Q: What does r²SCAN give for a neutral Pd-on-Zr antisite (Pd_Zr) (13-fold site) in Zr4PdAg in #123 (24-site supercell)?
A: The mean outward shift of the defect site's first shell of neighbours is -0.013 Å and the largest shift of a host atom is 0.194 Å.

Task: estimate the GGA-PBEsol result for a neutral vacant Zn site (Va_Zn) in Zn2Si3O8 in #12 (26-site supercell).
Answer: mean outward shift of the defect site's first shell of neighbours 0.095 Å and largest shift of a host atom 0.870 Å

Task: estimate the r²SCAN result for a neutral Co-on-Rh antisite (Co_Rh) (next to 6 La and 1 Pt) in La6Rh2CoPt in #146 (30-site supercell).
Answer: mean outward shift of the defect site's first shell of neighbours -0.056 Å and largest shift of a host atom 0.073 Å

Q: What does r²SCAN give for a neutral Zn-on-Ti antisite (Zn_Ti) in zinc titanium nitride in #122 (40-site supercell)?
A: The mean outward shift of the defect site's first shell of neighbours is 0.079 Å and the largest shift of a host atom is 0.084 Å.

Q: What does r2SCAN+D3(BJ) give for a neutral Mo-on-Ti antisite (Mo_Ti) (site 1 of 2) in Ti2WMoS8 in #25 (24-site supercell)?
A: The mean outward shift of the defect site's first shell of neighbours is -0.015 Å and the largest shift of a host atom is 0.038 Å.

Task: estimate the r²SCAN result for a neutral vacant Sc site (Va_Sc) (site 1 of 4) in Sc4In2AlN7 in #8 (42-site supercell).
Answer: mean outward shift of the defect site's first shell of neighbours 0.143 Å and largest shift of a host atom 0.215 Å

Task: estimate the r²SCAN result for a neutral P vacancy (site 1 of 3) in Ga8P3As5 in Cm (32-atom cell).
Answer: mean outward shift of the defect site's first shell of neighbours -0.123 Å and largest shift of a host atom 0.520 Å

Task: estimate the r²SCAN result for a neutral Y-on-Sc antisite (Y_Sc) (site 3 of 3) in YSc5N6 in #123 (48-site supercell).
Answer: mean outward shift of the defect site's first shell of neighbours 0.064 Å and largest shift of a host atom 0.083 Å

Task: estimate the r²SCAN result for a neutral Al-on-Ga antisite (site 3 of 3) in Ga3Al2BAs6 in P3m1 (48-atom cell).
Answer: mean outward shift of the defect site's first shell of neighbours -0.002 Å and largest shift of a host atom 0.004 Å

Task: estimate the r2SCAN+D3(BJ) result for a neutral S-on-Se antisite (S_Se) (site 4 of 4) in W3VS4Se4 in #8 (24-site supercell).
Answer: mean outward shift of the defect site's first shell of neighbours -0.026 Å and largest shift of a host atom 0.034 Å

Task: estimate the r²SCAN result for a neutral Ga-on-Al antisite (Ga_Al) (4-fold site) in Y2Zn4GaAl3 in #115 (30-site supercell).
Answer: mean outward shift of the defect site's first shell of neighbours -0.012 Å and largest shift of a host atom 0.030 Å

Q: What does r²SCAN give for a neutral vacant La site (Va_La) in La2Cu3ZnAl4 in #115 (30-site supercell)?
A: The mean outward shift of the defect site's first shell of neighbours is -0.023 Å and the largest shift of a host atom is 0.282 Å.

Task: estimate the r²SCAN result for a neutral Mg vacancy in SrMg2H6 in P4/mmm (72-atom cell).
Answer: mean outward shift of the defect site's first shell of neighbours 0.034 Å and largest shift of a host atom 0.398 Å

Q: What does r²SCAN give for a neutral vacant Mg site (Va_Mg) in MgSc2Ru4Al in #123 (32-site supercell)?
A: The mean outward shift of the defect site's first shell of neighbours is -0.102 Å and the largest shift of a host atom is 0.105 Å.

Task: estimate the r²SCAN result for a neutral N-on-C antisite (N_C) in Ti5Al2CN2 in #166 (40-site supercell).
Answer: mean outward shift of the defect site's first shell of neighbours -0.012 Å and largest shift of a host atom 0.014 Å

Task: estimate the r²SCAN result for a neutral vacant vanadium site (Va_V) in V3Ir4Al8 in #221 (30-site supercell).
Answer: mean outward shift of the defect site's first shell of neighbours -0.109 Å and largest shift of a host atom 0.114 Å

Task: estimate the r²SCAN result for a neutral Cs-on-K antisite (Cs_K) in Cs2K2HgAs2 in #166 (28-site supercell).
Answer: mean outward shift of the defect site's first shell of neighbours 0.049 Å and largest shift of a host atom 0.133 Å

Q: What does r²SCAN give for a neutral N-on-B antisite (N_B) in Ga3BN2As2 in #8 (32-site supercell) (remark: doubtful: the result may have an error that comes from the set-up or the analysis)?
A: The mean outward shift of the defect site's first shell of neighbours is 0.159 Å.

Task: estimate the r²SCAN result for a neutral vacant Ni site (Va_Ni) in Co3NiP4 in #6 (32-site supercell).
Answer: mean outward shift of the defect site's first shell of neighbours -0.064 Å and largest shift of a host atom 0.200 Å

Task: estimate the r²SCAN result for a neutral N vacancy (site 1 of 2) in La3Si2N3O4 in I-4m2 (48-atom cell).
Answer: mean outward shift of the defect site's first shell of neighbours 0.353 Å and largest shift of a host atom 0.408 Å

Q: What does r²SCAN give for a neutral Ti vacancy (site 2 of 2) in HfNbTi2O8 in Pmm2 (24-atom cell)?
A: The mean outward shift of the defect site's first shell of neighbours is 0.285 Å and the largest shift of a host atom is 0.819 Å.

Q: What does r²SCAN give for a neutral vacant Cd site (Va_Cd) (site 2 of 2) in Cd2HgZnS4 in #1 (32-site supercell)?
A: The mean outward shift of the defect site's first shell of neighbours is -0.173 Å and the largest shift of a host atom is 0.229 Å.

Q: What does GGA-PBEsol give for a neutral vacant Ir site (Va_Ir) in TaIrCoAl in #160 (32-site supercell)?
A: The mean outward shift of the defect site's first shell of neighbours is -0.097 Å and the largest shift of a host atom is 0.123 Å.

Task: estimate the r²SCAN result for a neutral vacant O site (Va_O) in anti-K2NiF4-type K4OBr2 (35-site supercell).
Answer: mean outward shift of the defect site's first shell of neighbours 0.197 Å and largest shift of a host atom 0.379 Å